Simulation summary

| Crystal | Symmetry | System | Method | Remark | Result |
|---|---|---|---|---|---|
| RuNiSi | Pm | neutral Si vacancy (site 2 of 4), 24-atom cell | r2SCAN | - | density of states within about 0.4 eV of the Fermi level 0.753 states/eV per atom |
| R8 Ge | No. 148 | V(Ge)^{0} (site 1 of 2), supercell size: 32 atoms | GFN1-xTB (tight binding) | - | density of states within about 0.4 eV of the Fermi level 0.308 states/eV per atom |
| Hf6O | No. 163 | H(i)^{0}, supercell size: 42 atoms | r2SCAN | - | density of states within about 0.4 eV of the Fermi level 0.525 states/eV per atom |
| CuAl3 | No. 123 | V(Al)^{0} (next to 8 Al and 4 Cu), supercell size: 32 atoms | optB86b-vdW | doubtful | density of states within about 0.4 eV of the Fermi level 0.374 states/eV per atom |
| ZrWC2 | No. 166 | substitutional vanadium on the zirconium site, 1 of 7 replaced | LDA | - | density of states within about 0.4 eV of the Fermi level 0.357 states/eV per atom |
| Au2Mg | I4/mmm | Zn substituting for Mg, 11.1% Zn | AM05 | - | density of states within about 0.4 eV of the Fermi level 0.302 states/eV per atom |
| AgAl4 | No. 187 | Pb(Ag), 16.7% Pb doping | PBEsol | - | density of states within about 0.4 eV of the Fermi level 0.375 states/eV per atom |
| PtBi2 | P31m | Pb substituting for Bi (site 1 of 3), 5.56% Pb | PBE | - | density of states within about 0.4 eV of the Fermi level 0.431 states/eV per atom |
| RhNi4 | No. 71 | - | PBE | - | density of states within about 0.4 eV of the Fermi level 1.485 states/eV per atom; spin polarisation near the Fermi level -42.91 %; largest spin moment on one atom 0.727 μB |
| Ta3Ge5Si | No. 5 | Nb(Ta) (next to 7 Ge and 3 Si), 1 of 9 replaced | rev-vdW-DF2 | - | density of states within about 0.4 eV of the Fermi level 0.317 states/eV per atom |
| WRuN | No. 129 | V(Ru)^{0}, supercell size: 24 atoms | r2SCAN | - | density of states within about 0.4 eV of the Fermi level 0.645 states/eV per atom |
| Nb3W3C5 | No. 8 | B(C) (site 1 of 3), 20% B doping | PBE | - | density of states within about 0.4 eV of the Fermi level 0.400 states/eV per atom |
| NdRh2Si2 | I4/mmm | neutral Si vacancy, 25-atom cell | PBE | - | density of states within about 0.4 eV of the Fermi level 0.473 states/eV per atom |
| TaMo2C3 | No. 187 | S(C) (site 4 of 4), 16.7% S doping | PBE+SOC | - | density of states within about 0.4 eV of the Fermi level 0.207 states/eV per atom |
| Pd2Si | P31m | Al substituting for Si (site 2 of 2), 1 in 9 | PBE+rVV10L | - | density of states within about 0.4 eV of the Fermi level 0.267 states/eV per atom |
| LiCoAs | No. 129 | As(Co)^{0}, supercell size: 24 atoms | MS2 | - | density of states within about 0.4 eV of the Fermi level 0.476 states/eV per atom |